Calculated properties

InGaZnO4 in a low-density amorphous state at 5.53 g/cm³, O atom (bonded to 2 In, 1 Ga and 1 Zn; 3.83 Å from the defect) at interstitial H (charge -1; as H on metal; nearest metals Zn at 1.6 Å, Zn at 1.7 Å, Zn at 2.9 Å, Zn at 3.1 Å and In at 3.3 Å); HSE06 on r2SCAN geometries (remark: such values missed their lab check; a learned potential made the glass; usually not the lowest form at this charge); ¹⁷O quadrupolar coupling constant C_Q 3.61 MHz